Computed values

| Formula | Space group | System | Functional | Magnetic moment [μB/atom] |
|---|---|---|---|---|
| intermetallic RhCo | P6₃/mmc | (10-10) facet, d_slab = 4.5 Å | GGA-PBEsol | 1.28 |